orthorhombic ordered CdTe₀.₂₅Se₀.₇₅ (space group #25) by HSE06 → calculated band gap 1.3 eV